Simulation summary

compound	symmetry	system	theory	calculated largest spacing between adjacent energy levels near the Fermi level [eV]	calculated energy gap between occupied and unoccupied states [eV]
trigonal AlGa2In3N6	P3m1, no. 156	neutral gallium antisite on the indium site (site 1 of 3), 36 atoms/cell	DFT-r2SCAN	0.631	0.631